DFT results

PET-OMAD-S (machine-learned potential) gives GeBiTe2 (space group C2/m) (remark: doubtful: it relaxed to a cell whose proportions differ from the given one's by over 8%) a transverse elastic wave velocity in the polycrystal of 1.482 km s⁻¹ and a θD from the mean sound velocity of 161.3 K.
DFT-r2SCAN gives PZT 50/50 (Pb2ZrTiO6) (space group P4mm, #99) a transverse elastic wave velocity in the polycrystal of 2.433 km s⁻¹ and a θD from the mean sound velocity of 337.9 K.
DFT-PBEsol gives Zn3SeTe2 (space group Imm2, #44) a transverse elastic wave velocity in the polycrystal of 2.120 km s⁻¹ and a θD from the mean sound velocity of 237.9 K.
DFT-PBE gives Zr3GeO8 (space group C2/m, #12) a transverse elastic wave velocity in the polycrystal of 4.217 km s⁻¹ and a θD from the mean sound velocity of 607.7 K.
DFT-PBE predicts that MgCdZn2O4 (space group Amm2) has a transverse elastic wave velocity in the polycrystal of 2.439 km s⁻¹ and a θD from the mean sound velocity of 339.5 K.
DFT-PBEsol predicts that In3GaP4 (space group Cm) has a transverse elastic wave velocity in the polycrystal of 2.777 km s⁻¹ and a θD from the mean sound velocity of 319.4 K.
DFT-PBEsol predicts that GaAl5P3As3 (space group P3m1, #156) has a transverse elastic wave velocity in the polycrystal of 3.594 km s⁻¹ and a θD from the mean sound velocity of 427.6 K.
DFT-PBEsol gives CuPt-ordered GaAlAs2 (space group R3m, #160) a transverse elastic wave velocity in the polycrystal of 3.027 km s⁻¹ and a θD from the mean sound velocity of 353.3 K.
PET-OMAD-S (machine-learned potential) predicts that Sc3Al2InN6 (space group P-1, #2) (ordered, space group P-1, 43% unlike pairs) has a transverse elastic wave velocity in the polycrystal of 5.143 km s⁻¹ and a θD from the mean sound velocity of 773.9 K.
DFT-PBEsol gives Hf2GeSiO8 (space group Cmm2, #35) a transverse elastic wave velocity in the polycrystal of 4.035 km s⁻¹ and a θD from the mean sound velocity of 611.8 K.
DFT-PBEsol gives Zn2Cd2SeTe3 (space group C2) a transverse elastic wave velocity in the polycrystal of 1.812 km s⁻¹ and a θD from the mean sound velocity of 196.1 K.
DFT-PBE predicts that wurtzite SiGe (space group P63mc, #186) has a transverse elastic wave velocity in the polycrystal of 3.844 km s⁻¹ and a θD from the mean sound velocity of 450.2 K.
rev-vdW-DF2 predicts that hcp strontium (space group P63/mmc, #194) has a transverse elastic wave velocity in the polycrystal of 1.586 km s⁻¹ and a θD from the mean sound velocity of 137.7 K. When Sr (Fm-3m) is measured, the transverse speed of sound is 1520 m/s and the Debye temperature is 147 K (0 K, calorimetric).
DFT-PBEsol predicts that B2 AlRh (space group Pm-3m) has a transverse elastic wave velocity in the polycrystal of 3.491 km s⁻¹ and a θD from the mean sound velocity of 491.9 K.
DFT-r2SCAN gives Ga2AlP2As (space group P3m1, #156) a transverse elastic wave velocity in the polycrystal of 3.635 km s⁻¹ and a θD from the mean sound velocity of 434.0 K.
DFT (LDA) predicts that KLaTi2O6 (space group Amm2, #38) (remark: doubtful) has a transverse elastic wave velocity in the polycrystal of 4.671 km s⁻¹ and a θD from the mean sound velocity of 685.3 K.